compound, space group, method, calculated energy band gap [eV]
NbTaLi₂O₆, "R3, #146", r²SCANh, 4.74
Zr3GeO8, I-42m, HSE06@PBE, 6.03